[HSE06 ΔSCF on r2SCAN+rVV10 geometries] bare (-111) surface of monoclinic HfO2, surface Hf atom (bonded to 5 O, and to F of the adsorbate; 1.1 Å below the adsorbate-free surface's top heavy atom) beside reacted F2 (split into 2 × F (on Hf)), adsorption density 0.76 nm⁻² (remark: its lab check passed, but had no case like this; other products may be lower; less sure for a transition metal in a compound): binding energy offset of the hafnium 4f7/2 photoemission peak from the substrate's own peak = 0.26 eV
[r2SCAN ΔSCF on r2SCAN+rVV10 geometries] Ru(0001) with one hcp-bound O atom per four top-layer Ru atoms (2×2 periodicity), Hf atom (bonded to 10 C and 2 Cl, and to O of the surface) of intact adsorbed HfCp2Cl2, adsorption density 0.99 nm⁻² (remark: not checked against measurements; less sure for a transition metal in a compound): core-level Hf 4f7/2 binding-energy shift (relative to Hf bonded to 2 Cl and 10 C in gaseous HfCp2Cl2, after adding the adsorbate-free surface's work function) = -0.48 eV, initial-state part of the Hf 4f7/2 shift (relative to Hf bonded to 2 Cl and 10 C in gaseous HfCp2Cl2, after adding the adsorbate-free surface's work function) = 1.47 eV, final-state (screening) part of the Hf 4f7/2 shift (relative to Hf bonded to 2 Cl and 10 C in gaseous HfCp2Cl2, after adding the adsorbate-free surface's work function) = -1.95 eV
[r2SCAN ΔSCF on r2SCAN+rVV10 geometries] β-Si3N4(0001) (6.0 OH/nm², 6.0 NH/nm²), Hf atom (in Cl3Hf; bonded to 3 Cl, and to O of the surface) of the adsorbed product of the step O-H* + HfCl4 → O-HfCl3* + HCl, adsorption density 0.67 nm⁻² (remark: not checked against measurements; the surface is metastable, as it has a lower form; the product may have lower forms; less sure, as electrons probably drifted into a level that the hole pulls down; less sure for a transition metal in a compound): Hf 4f7/2 binding energy shift relative to Hf bonded to 4 Cl in gas-phase HfCl4 = -0.87 eV, final-state term of ΔBE(Hf 4f7/2) vs. gas-phase HfCl4 (reference Hf bonded to 4 Cl) = -0.85 eV
[HSE06 ΔSCF on r2SCAN+rVV10 geometries] α-cristobalite SiO2(101) surface with 4.9 single silanol groups per nm², Hf atom (in C8H21HfO4; bonded to 4 O, and to 2 O of the surface) of reacted Hf(OEt)4 (turned into C8H21HfO4 (with H from the slab, on O)), adsorption density 0.61 nm⁻² (remark: not checked against measurements; other products may be lower; less sure for a transition metal in a compound): core-level Hf 4f7/2 binding-energy shift (relative to Hf bonded to 4 O in gaseous Hf(OEt)4) = 0.05 eV
[PBEsol ΔSCF on r2SCAN+rVV10 geometries] hydroxyl-covered monoclinic ZrO2(-111) with a bridging OH density of 4.5 × 10¹⁴ cm⁻², Hf atom (in C7H12HfNO; bonded to O, N and 5 C, and to 2 O of the surface) of the adsorbed product of the step O-Hf(C5H5)(NMe2)2* + H2O → O-Hf(C5H5)(NMe2)(OH)* + HNMe2 (earlier: HfCp(NMe2)3 binds at O-H and loses NMe2 as HNMe2), adsorption density 0.75 nm⁻² (remark: not checked against measurements; the product may have lower forms; less sure for a transition metal in a compound): binding-energy shift of the Hf 4f7/2 photoemission line relative to the Hf site bonded to 3 N and 5 C in the gas-phase HfCp(NMe2)3 precursor = 0.35 eV